DFT-r2SCAN predicts that monoclinic Rb2BeO2 (P2_1/c) has a K_0 of 40 GPa.
DFT-r2SCAN predicts that tetragonal Ca5Y2O7 (I4/mmm) has a total magnetic moment per atom of 0.00 μB/atom.